According to DFT (PBEsol), CrVZrN3 (P3m1) (-0.75% biaxial strain in the (0001) plane) has a net magnetization of 0.37 μ_B/atom.

According to LAK, Ba1 O3 V1 (No. 221) (+3% uniaxial strain along [111]) (remark: doubtful) has a net magnetization of 0.20 μ_B/atom.

According to AM05, Co2 Ni1 Pt1 Ru4 (No. 38) has a net magnetization of 0.41 μ_B/atom.

According to DFT (PBEsol), Cr1 Cs1 S2 (No. 71) has a net magnetization of 0.11 μ_B/atom.